PBEsol+SOC predicts that Fe3Pt12Cu [P4/mmm] (remark: not the ground state) has a net magnetic moment of 0.8 μB per atom.
PBEsol gives tetragonal YFeB [P4/nmm] (+2% (001) biaxial strain) (remark: doubtful) a net magnetic moment of 0.0 μB per atom.
mTASK gives trigonal K2LiCrH6 [P-3m1] a net magnetic moment of 0.3 μB per atom.
mBEEF gives orthorhombic Cr2OTeBr2 [Pmmn] (pressure: 1 GPa) a net magnetic moment of 1.1 μB per atom.
HSEsol predicts that monoclinic Fe6Al2PN [C2/m] has a net magnetic moment of 1.7 μB per atom.
HSE06+D3(BJ) gives trigonal W2VSe4Te2 [P3m1] ((0001) in-plane biaxial strain of -3%, no out-of-plane cell relaxation) a net magnetic moment of 0.1 μB per atom.
r2SCAN gives tetragonal FeRh4AuGa2 [P4/mmm] ((001) in-plane biaxial strain of +3%, no out-of-plane cell relaxation) a net magnetic moment of 0.6 μB per atom.
LAK gives tetragonal KGdRu2O6 [P4/mmm] (remark: doubtful: the cells may be in different spin or electronic states, so their differences needn't come from the stated change) a net magnetic moment of 1.1 μB per atom.